Calculated properties

Crystal & Symmetry & Method & Remark & Energy of mixing from GeSiO4 and GeSnO4 in the C2 structure [meV/atom] \\
\hline
Ge2SnSiO8 & P1 & PBE+D3(BJ) & doubtful: the cell and its end members may not have kept one structure & -1.433 \\